{"formula": "Ni5Co", "sg": "P2/m", "xc": "HSE", "volume [Å3/atom]": 11}